optB88-vdW//rev-vdW-DF2 gives Al(CH3CH(CH2)CH3)F2* → AlF2* + CH3CH(CH2)CH3* on CoAl(110) (mixed Al/Co termination) (remark: the same calculation in rev-vdW-DF2 missed its lab check; an earlier saddle may be higher; no saddle was found on the path) an energy of the proposed path's top above the adsorbed reactant of 0.29 eV and an energy of the proposed path's top relative to the gas-phase reactant of -1.72 eV.

RPBE//rev-vdW-DF2 gives W(CH3)2(ads) → W(CH3)(ads) + CH3(ads) on Si-terminated t-WSi2(112) (remark: no saddle, as the path falls straight to the products; the top lies below the separated reactants or products) an energy of the proposed path's top above the adsorbed reactant of -0.23 eV.

r2SCAN+rVV10//rev-vdW-DF2 predicts that H atom transfer from adsorbed SiH2Cl2 to the Si-terminated C54-TiSi2(111) surface, leaving SiHCl2* (remark: the same calculation in rev-vdW-DF2 missed its lab check; no saddle, as the path falls straight to the products; the top lies below the separated reactants or products) has an energy of the proposed path's top above the adsorbed reactant of -0.06 eV and an energy of the proposed path's top relative to the gas-phase reactant of -0.53 eV.

RPBE//rev-vdW-DF2 predicts that Mo(CO)6(a) → Mo(CO)5(a) + CO(a) on the molybdenum (321) surface (remark: no saddle, as the path falls straight to the products) has an energy of the proposed path's top above the adsorbed reactant of 0.20 eV and an energy of the proposed path's top relative to the gas-phase reactant of -2.20 eV.

optB88-vdW//rev-vdW-DF2 predicts that *RuO2 → *RuO + *O on Ru(0001) predosed with silicon to 15.7 atoms nm⁻² (in-plane cell area 1.02 nm²) (remark: the same calculation in rev-vdW-DF2 missed its lab check on clean surfaces' barriers; the layer is metastable; no saddle was found on the path) has an energy of the proposed path's top above the adsorbed reactant of 0.11 eV, an energy of the proposed path's top above the separately adsorbed products of 0.52 eV and an energy of the proposed path's top relative to the gas-phase reactant of -6.24 eV.

optB88-vdW//rev-vdW-DF2 gives the reaction Ti(CH3CH(CH3)O)4(NH3)* → Ti(CH3CH(CH3)O)4* + NH3* on N/Ti-terminated TiN(100) (remark: the same calculation in rev-vdW-DF2 missed its lab check; no saddle was found on the path) an energy of the proposed path's top above the adsorbed reactant of 0.39 eV.

rev-vdW-DF2 predicts that the reaction Al(CH3)3Cl* → Al(CH3)3* + Cl* on Al-terminated θ-CuAl2(001) (remark: this method missed its lab check; no saddle, as the path falls straight to the products) has an energy of the proposed path's top above the adsorbed reactant of 0.19 eV.

RPBE//rev-vdW-DF2 predicts that the reaction SiH2Cl2* → SiH2Cl* + Cl* on Si-terminated IrSi(011) (axes b < a < c) (remark: no saddle was found on the path; further bonds break past the saddle; the reactant is unbound in this method, so this means little; the top lies below the separated reactants or products) has an energy of the proposed path's top above the adsorbed reactant of -0.01 eV.

rev-vdW-DF2 predicts that the Ir(111) surface step O3(a) → O2(a) + O(a) (1.2 MeCp/nm² preadsorbed) (in-plane cell area 1.61 nm²) (remark: this method missed its lab check on clean surfaces' barriers; an adsorbed state may be short-lived; it may split as it lands; no saddle, as the path falls straight to the products; the top lies below the separated reactants or products) has an energy of the proposed path's top above the adsorbed reactant of -0.05 eV.

RPBE//rev-vdW-DF2 predicts that the reaction Al(C2H5)(Cp)* → Al(C2H5)* + (Cp)* on Al/Ni-terminated NiAl(110) (remark: no saddle was found on the path) has an energy of the proposed path's top above the adsorbed reactant of 0.43 eV.

r2SCAN+rVV10//rev-vdW-DF2 gives the reaction Ti(CH3C(CH2)CH3)CpCl2* → TiCpCl2* + CH3C(CH2)CH3* on Al-terminated γ-TiAl(110) (remark: the same calculation in rev-vdW-DF2 missed its lab check; the energy of spin polarization is rev-vdW-DF2's; may be too high, as its change with spin is borrowed; no saddle, as the path falls straight to the products; the slab's lower magnetic state isn't used) an energy of the proposed path's top above the adsorbed reactant of 0.27 eV.

RPBE//rev-vdW-DF2 gives the reaction SiO* → O* + Si* on Al-terminated Al3Ti(110) (remark: no saddle, as the path falls straight to the products; the top lies below the separated reactants or products) an energy of the proposed path's top above the adsorbed reactant of -0.12 eV and an energy of the proposed path's top relative to the gas-phase reactant of -2.00 eV.

rev-vdW-DF2 predicts that MoOCl(a) → MoCl(a) + O(a) on the Si-terminated (110) face of Mo3Si (remark: this method missed its lab check; no saddle was found on the path) has an energy of the proposed path's top above the adsorbed reactant of 0.86 eV.

optB88-vdW//rev-vdW-DF2 predicts that Al(CH3)Cl2(a) → AlCl2(a) + CH3(a) on the nickel (111) surface (remark: the same calculation in rev-vdW-DF2 missed its lab check; a bond is so stretched that an adsorbate may be little more than its pieces; no saddle, as the path falls straight to the products) has an energy of the proposed path's top above the adsorbed reactant of 0.27 eV.

RPBE//rev-vdW-DF2 gives the reaction SiF2CH3* → SiFCH3* + F* on Si-terminated tetragonal MoSi2(112) (remark: no saddle was found on the path) an energy of the proposed path's top above the adsorbed reactant of 0.66 eV.

rev-vdW-DF2 predicts that Si3H8* dissociation to SiH3SiH2SiH2* + H* on Si-terminated RhSi(011), a MnP-type structure indexed with b < a < c (remark: this method missed its lab check; it probably has a faster way to split; no saddle, as the path falls straight to the products) has an energy of the proposed path's top above the adsorbed reactant of 0.08 eV and an energy of the proposed path's top relative to the gas-phase reactant of -1.04 eV.

r2SCAN+rVV10//rev-vdW-DF2 predicts that detachment of PF3 from surface-bound Rh(PF3), with both PF3 and Rh staying adsorbed, on Rh(211) (remark: the same calculation in rev-vdW-DF2 missed its lab check; no saddle, as the path falls straight to the products; the slab's lower magnetic state isn't used) has an energy of the proposed path's top above the adsorbed reactant of 0.07 eV.

optB88-vdW//rev-vdW-DF2 gives the reaction SiHI2* → SiI2* + H* on Ni/Si-terminated NiSi(111) (remark: the same calculation in rev-vdW-DF2 missed its lab check; the surface itself rearranges; no saddle, as the path falls straight to the products) an energy of the proposed path's top above the adsorbed reactant of 0.39 eV.

r2SCAN+rVV10//rev-vdW-DF2 predicts that AlH(CH3)Br(a) → AlH(CH3)(a) + Br(a) on the Al-terminated (110) face of Al3Ta (remark: the same calculation in rev-vdW-DF2 missed its lab check; no saddle was found on the path; the top lies below the separated reactants or products) has an energy of the proposed path's top above the adsorbed reactant of 0.33 eV and an energy of the proposed path's top relative to the gas-phase reactant of -1.93 eV.

r2SCAN+rVV10//rev-vdW-DF2 predicts that the elementary step *Hf(NH)Cl → *Hf(HCl)N on the Hf/N-terminated (100) surface of HfN (remark: the same calculation in rev-vdW-DF2 missed its lab check; the program warned about an electronic state; probably too high; no saddle, and the path may rise further; a reactant or product has no intact minimum) has an energy of the proposed path's top above the adsorbed reactant of 3.49 eV.

optB88-vdW//rev-vdW-DF2 gives the reaction SiOCH(CH2N(CH3)2)(CH3)* → dmap* + Si* on Si-terminated NiSi2(111) (dmap: 1-dimethylamino-2-propoxide) (remark: the same calculation in rev-vdW-DF2 missed its lab check; no saddle was found on the path) an energy of the proposed path's top above the adsorbed reactant of 0.08 eV.

r2SCAN+rVV10//rev-vdW-DF2 predicts that the reaction W(CH3C(CH2)(CH3)N)((CH3)3CN)(N(CH3)2)2* → W((CH3)3CN)(N(CH3)2)2* + CH3C(CH2)(CH3)N* on W(110) (remark: the same calculation in rev-vdW-DF2 missed its lab check; no saddle, as the path falls straight to the products) has an energy of the proposed path's top above the adsorbed reactant of 0.19 eV.

RPBE//rev-vdW-DF2 predicts that the reaction Al(CH3CH(CH2)CH3)2(EtCp)* → Al(CH3CH(CH2)CH3)2* + (EtCp)* on Al-terminated RuAl(100) (remark: no saddle, and the path may rise further) has an energy of the proposed path's top above the adsorbed reactant of 0.06 eV and an energy of the proposed path's top relative to the gas-phase reactant of 0.15 eV.

optB88-vdW//rev-vdW-DF2 predicts that the reaction NO* → N* + O* on Si-terminated ZrSi2(021) (axes c < a < b) (remark: the same calculation in rev-vdW-DF2 missed its lab check; the surface itself rearranges; no saddle was found on the path) has an energy of the proposed path's top above the adsorbed reactant of 0.21 eV.

optB88-vdW//rev-vdW-DF2 gives the reaction SiN(C(CH3)(NCH3))(CH3)* → Me-amd* + Si* on Co/Si-terminated CoSi(100) (Me-amd: N,N'-dimethylacetamidinate) (remark: the same calculation in rev-vdW-DF2 missed its lab check; no saddle, as the path falls straight to the products) an energy of the proposed path's top above the adsorbed reactant of 0.07 eV.

optB88-vdW//rev-vdW-DF2 gives the reaction Ta((CH3)3CN)(N(CH3)2)2N* → Ta((CH3)3CN)(N(CH3)2)2* + N* on N-terminated ε-TaN(10-11) (remark: the same calculation in rev-vdW-DF2 missed its lab check; no saddle was found on the path) an energy of the proposed path's top above the adsorbed reactant of 0.60 eV.

r2SCAN+rVV10//rev-vdW-DF2 gives Pt(CH3)2(a) → Pt(CH3)(a) + CH3(a) on the platinum (111) surface (remark: the same calculation in rev-vdW-DF2 missed its lab check; no saddle, as the path falls straight to the products) an energy of the proposed path's top above the adsorbed reactant of 0.34 eV.

rev-vdW-DF2 predicts that the reaction Co(Me-amd)* → Co* + Me-amd* on Si-terminated CoSi2(111) (Me-amd: N,N'-dimethylacetamidinate) (remark: this method missed its lab check; no saddle was found on the path) has an energy of the proposed path's top above the adsorbed reactant of 0.98 eV.

optB88-vdW//rev-vdW-DF2 predicts that MeCp–SiCl bond cleavage in adsorbed cyclo[C(CH3)(SiCl)CHCHCHCH] on Si-terminated PtSi(011) (both fragments adsorbed, axes b < a < c) (remark: the same calculation in rev-vdW-DF2 missed its lab check; the surface itself rearranges; no saddle, as the path falls straight to the products) has an energy of the proposed path's top above the adsorbed reactant of 0.70 eV.